We ran r2SCAN on Zr3Si (Pm-3n) and found that its unit-cell parameter a is 5.436 Å, its calculated density is 6.239 g cm⁻³, its mean NN distance is 2.798 Å and its average nearest-neighbor distance around Si (CN = 12) is 3.039 Å. When MgZrRuAg (P4mm) (on the lattice of MgZrRuRh) is calculated with r2SCAN, the N(E) within ~0.2 eV of EF is 0.527 states/eV per atom, the average vF is 4.086 10⁵ m/s, the direction-averaged Drude plasma frequency is 4.536 eV, the in-plane Drude plasma frequency is 4.302 eV, the c-axis Drude plasma frequency is 4.971 eV and the (ρλ)_avg over directions is 13.17 10⁻¹⁶ Ω m². When BaAg2AlSn (Imm2) is calculated with PBEsol, the lowest ω_opt(Γ) (< 0 if imaginary) is 46.80 cm⁻¹. We ran PET-OMAD-S (machine-learned potential) on MgCdZn4Se2Te4 (C222) and found that its isotropic aggregate VS is 1.919 km/s and its Debye temperature from elastic constants is 211.3 K. We ran r2SCAN on LiAgS (Pmn21) and found that its unit-cell parameter a is 4.037 Å, its lattice parameter b is 6.074 Å, its c-axis length is 4.348 Å, its calculated density is 4.574 g cm⁻³, its mean NN distance is 2.458 Å and its average nearest-neighbor distance around S (CN = 7) is 2.507 Å. When CaB2SiO6 (R-3) (+1% biaxial strain in the (11-20) plane) is calculated with RS-DDH, the calculated smallest direct gap is 9.508 eV. When WP (P63/mmc) (started as wurtzite) is calculated with rSCAN (remark: doubtful: it includes the strain energy of another functional's geometry), the total energy with respect to the Pnma structure is 650.6 meV atom⁻¹. When LuGeS (P4/nmm) is calculated with r2SCAN, the N(E) within ~0.4 eV of EF is 0.269 states/eV per atom. When BaNiSn3 (I4mm) (+1% biaxial strain in the (001) plane) is calculated with PBEsol+DMFT, the long-time d-shell moment in the paramagnet (maximum over sites) is 0.049 μ_B, the instantaneous d-shell moment (maximum over sites) is 0.944 μ_B and the mass enhancement m*/m is 1.101. We ran HSE06 on GdAlTe2 (P1) and found that its largest local spin magnetic moment μ_spin is 6.901 μ_B. When Rb2TeBr3Cl3 (Cm) is calculated with r2SCAN, the formation energy from the elements is -1.4 eV per atom. When InBiO2 (P63/mmc) (-1.2% biaxial strain in the (11-20) plane) is calculated with HSE06, the calculated band gap is 0.0 eV.